DFT results

## aqueous Si-O scission with H3PO4 as the etching species (Si(OH)2F-OSiH3 cluster for SiO2), 4 additional explicit H₂O, etchant at 1 mol L⁻¹, alternative pathway (associative) rather than the lowest found
r2SCAN-D4/SMD//B3LYP-D4 results
remark: this method missed its lab check
Gibbs free energy barrier at 25 °C (largest rise from the reactants or any preceding minimum): 57.3 kJ/mol

## aqueous Ga-O scission with H2SO4 as the etching species (Ga(OH)2(H2O)-OGa(OH)2(H2O) cluster for Ga2O3), 1 M preassembled etchant plus 3 more explicit water molecules, initial binding of the incoming ligand at the metal, not the lowest channel identified
ωB97M-V/C-PCM//B3LYP-D4 results
remark: this method missed its lab check; the metal has fewer neighbors than in many solids, so may react far more easily than its film; the metal may hold too few waters; ωB97M-V's barriers on metals are below measured ones; forms with a further bridge, which can be much lower, were left out
Gibbs free energy barrier at 25 °C (largest rise from the reactants or any preceding minimum): 75.5 kJ/mol